First-principles data

Al2NiCo5 (I4/mmm)
functional: DFT (r2SCAN)
remark: doubtful: the cell and its end members may not have kept one structure
excess enthalpy over a mechanical mixture of Pm-3m Ni3Al and Pm-3m Co3Al: 10.31 meV/atom